{"compound": "Cu(111) (clean surface)", "system": "ordered monolayer of the thiol C12H23F3S (R-SH → RS* + ½ H2, R = 12,12,12-trifluorododecyl), molecules packed at 3.04 per nm², 1 to a cell", "method": "rev-vdW-DF2", "remark": "not checked against measurements; without the metal adatoms that real thiolates bind", "reaction energy per molecule (from the uncoated surface and the gas, negative if favourable) [eV]": -2.13, "reaction energy per area (from the uncoated surface and the gas, negative if favourable) [eV/nm²]": -6.5}